Calculated properties

With HSE06-D3(BJ)//r²SCAN+rVV10 with a CCSD(T) cluster correction, we obtain for the reaction O-MoCl4* + iPrOH → O-MoCl3(OiPr)* + HCl (co-reactant's ligand exchange; following O-H* + MoCl5 → O-MoCl4* + HCl; the grafted Mo is bonded to one O of the surface) on SiO2(101) surface (α-cristobalite) bearing 4.9 OH/nm² as single silanols (surface supercell of 1.63 nm²) (remark: not checked against measurements) a reactant adsorption energy (negative if bound) of -1.19 eV, an energy change on going from the separated reactants to the separated products of -0.04 eV, a reaction energy excluding product desorption (separated reactants to adsorbed products) of -0.35 eV and a desorption energy of the gas-phase product of 0.30 eV. Calculations on the reaction Ge2H6(g) + H* → GeH3* + GeH4(g) (exchange with a surface group; the molecule's Ge atom gives one of its own H atoms to the leaving group, and takes the surface's) at a surface Si atom at a step's edge on H-terminated Si(001)-(2×1) stepped surface whose SB step edges are not rebonded (surface supercell of 4.73 nm²) with HSE06-D3(BJ)//r²SCAN+rVV10 (remark: not checked against measurements) yield a reactant adsorption energy (negative if bound) of -0.47 eV, an energy change on going from the separated reactants to the separated products of -0.13 eV, a reaction energy excluding product desorption (separated reactants to adsorbed products) of -0.43 eV and a desorption energy of the gas-phase product of 0.30 eV.